Computed values

When the BN(C(CH3)(NCH3))(CH3) adsorbate on the Ru(10-15) slab is calculated with rev-vdW-DF2, the shortest bond from adsorbate B to surface Ru is 2.22 Å, the shortest bond from adsorbate N to surface Ru is 2.05 Å, the B-N bond length within the adsorbate is 1.50 Å, the longest N-C bond length within the adsorbate is 1.47 Å and the C-C bond length within the adsorbate is 1.50 Å.